DFT results

Formula & System & Theory & Remark & Total electron ionization cross section at 100 eV [Å²] & Total electron ionization cross section at 200 eV [Å²] & Total electron ionization cross section at 500 eV [Å²] & Total electron ionization cross section at 1000 eV [Å²] \\
\hline
gaseous PO2Br & name: bromodioxophosphorus & binary-encounter-Bethe (BEB) theory on Hartree-Fock orbitals with an ωB97M-V threshold & not checked against measurements & 7.98 & 6.59 & 3.99 & 2.44 \\
gaseous HfCl3(NSi2H6) & name: trichloro(disilylamido)hafnium & binary-encounter-Bethe (BEB) theory on Hartree-Fock orbitals with an ωB97M-V threshold & not checked against measurements; Hartree-Fock's electronic state may differ from DFT's & 20.8 & 16.1 & 9.29 & 5.58 \\